[HSE06 hybrid DFT] Ag4Cd2SiGeSe4Te4 [C2]: average distance from the Cd site to its 4 nearest neighbors = 2.749 angstrom
[GGA-PBEsol] Ag2CdSe3SnTe [#8]: average distance from the Cd site to its 4 nearest neighbors = 2.708 angstrom
[GGA-PBEsol] CdZn3S3Se [Cm]: average distance from the Cd site to its 4 nearest neighbors = 2.508 angstrom
[r2SCAN meta-GGA] Cd2Al3GaTe8 [C2]: average distance from the Cd site to its 4 nearest neighbors = 2.844 angstrom
[r2SCAN meta-GGA] CdZnTe2 [Pm]: average distance from the Cd site to its 4 nearest neighbors = 2.824 angstrom